Calculated properties

## ordered Cs0.2Na0.8H (C2/m)
PET-MAD-S 1.6 (machine-learned potential) results
bulk modulus: 14 GPa